First-principles data

## Zr5Ge3 on AlGaN2(0001)
r2SCAN results
specific interfacial energy: 1.04 J/m^2